gaseous HfCp2F, name: bis(cyclopentadienyl)fluorohafnium / G0W0@ωB97X-D3(BJ)//ωB97X-D3(BJ) (remark: not checked against measurements) / ionisation energy of occupied level 7, counted from the highest, degenerate levels grouped 13.1 eV / ionisation energy of occupied level 8, counted from the highest, degenerate levels grouped 13.2 eV / ionisation energy of occupied level 9, counted from the highest, degenerate levels grouped 13.3 eV / ionisation energy of occupied level 10, counted from the highest, degenerate levels grouped 13.5 eV / ionisation energy of occupied level 11, counted from the highest, degenerate levels grouped 13.9 eV / ionisation energy of occupied level 12, counted from the highest, degenerate levels grouped 14.0 eV
gaseous SiBr(OMe), name: bromo(methoxo)silicon / G0W0@ωB97X-D3(BJ)//ωB97X-D3(BJ) (remark: not checked against measurements) / ionisation energy of occupied level 7, counted from the highest, degenerate levels grouped 23.3 eV / ionisation energy of occupied level 8, counted from the highest, degenerate levels grouped 23.8 eV / ionisation energy of occupied level 9, counted from the highest, degenerate levels grouped 31.9 eV
gaseous Hf(OtBu)2, name: bis(tert-butoxo)hafnium / G0W0@ωB97X-D3(BJ)//ωB97X-D3(BJ) (remark: not checked against measurements) / ionisation energy of occupied level 7, counted from the highest, degenerate levels grouped 13.6 eV / ionisation energy of occupied level 8, counted from the highest, degenerate levels grouped 14.1 eV / ionisation energy of occupied level 9, counted from the highest, degenerate levels grouped 15.5 eV / ionisation energy of occupied level 10, counted from the highest, degenerate levels grouped 15.8 eV / ionisation energy of occupied level 11, counted from the highest, degenerate levels grouped 16.2 eV / ionisation energy of occupied level 12, counted from the highest, degenerate levels grouped 18.2 eV
gaseous LuF2, name: lutetium difluoride / G0W0@ωB97X-D3(BJ)//ωB97X-D3(BJ) (remark: not checked against measurements) / ionisation energy of occupied level 7, counted from the highest, degenerate levels grouped 33.3 eV / ionisation energy of occupied level 8, counted from the highest, degenerate levels grouped 34.4 eV / ionisation energy of occupied level 9, counted from the highest, degenerate levels grouped 37.4 eV / ionisation energy of occupied level 10, counted from the highest, degenerate levels grouped 38.2 eV